First-principles data

| compound | space group | case | functional | remark | surface energy [J/m2] |
|---|---|---|---|---|---|
| ordered Sc2In0.5Al0.5(11-20) surface | P-6m2 | d_slab = 4.9 Å | HSE06 | doubtful: it includes the strain energy of another functional's geometry | 1.21 |
| KGeNO | Pca21 | (100) surface, 14.4 Å film | r²SCAN+rVV10 | - | 1.07 |
| ThAu2Si2 | I4/mmm | (100) surface, 8.6 Å film | LDA | - | 1.43 |
| Rh2FeGe(100) surface | I4/mmm | d_slab = 5.9 Å | r2SCAN | - | 1.93 |
| AlIn5As6(10-10) surface | P31m | d_slab = 19.1 Å | r2SCAN | - | 0.53 |
| hafnium mononitride(10-10) surface | P6_3/mmc | d_slab = 10.8 Å | MS-B86bl | doubtful: it includes the strain energy of another functional's geometry | 2.10 |
| Zn2BeSeTe2(11-20) surface | P3m1 | d_slab = 6.1 Å | HSE06 | - | 0.32 |
| tantalum monophosphide(100) surface | I4_1md | d_slab = 5.0 Å | r2SCAN | - | 2.95 |
| Pt4La4Sr(100) surface | I4/m | d_slab = 19.1 Å | HSE06 | doubtful: it includes the strain energy of another functional's geometry | 0.66 |
| IrTi4Zr(010) surface | C2/m | d_slab = 9.0 Å | PET-OMat-S (machine-learned potential) | - | 1.63 |
| Zn2Zr3La2(11-20) surface | R3m | d_slab = 10.2 Å | MACE-MPA-0 (machine-learned potential) | - | 0.99 |
| WIr3 | Pm-3m | (111) surface, 8.9 Å film | HSEsol | doubtful: it includes the strain energy of another functional's geometry | 2.82 |
| Rb2PdO2 | Immm | (010) surface, 6.1 Å film | MS0 | doubtful: it includes the strain energy of another functional's geometry | 0.49 |
| HfLi2Na2O4(001) surface | C2/m | d_slab = 12.2 Å | PBEsol | - | 0.46 |
| In7Pd2Sc(100) surface | I4/mmm | d_slab = 6.8 Å | BEEF-vdW | doubtful: it includes the strain energy of another functional's geometry | 0.68 |
| GaNi2La(10-10) surface | P6_3/mmc | d_slab = 7.2 Å | PBEsol | - | 1.72 |
| ZnNbTi2(100) surface | I4/mmm | d_slab = 3.9 Å | LDA (VWN) | doubtful: it includes the strain energy of another functional's geometry | 2.05 |
| ordered Cd0.2Hg0.8Te(100) surface | I-4m2 | d_slab = 9.2 Å | PBEsol | - | 0.20 |
| Cu5Pd6V(010) surface | Cmmm | d_slab = 5.8 Å | r2SCAN | - | 1.65 |
| ZnSr2Ba(110) surface | P4/mmm | d_slab = 5.6 Å | SOGGA | doubtful: it includes the strain energy of another functional's geometry | 0.44 |
| Nb3Ti4(110) surface | I4/mmm | d_slab = 4.6 Å | r2SCAN | - | 1.99 |
| RhNaSe2(11-20) surface | R-3m | d_slab = 9.4 Å | TM | doubtful: it includes the strain energy of another functional's geometry | 1.01 |
| SrTa2O6 | C2/m | (010) surface, 5.8 Å film | r²SCAN+rVV10 | - | 1.17 |
| InCu3O2 | Cmce | (110) surface, 4.6 Å film | HSE06 | doubtful: it includes the strain energy of another functional's geometry | 0.32 |